Computed values

HfSiC2 [#186], (10-10) face, film thickness 5.8 Å by DFT-PBE -> calculated band gap 0.93 eV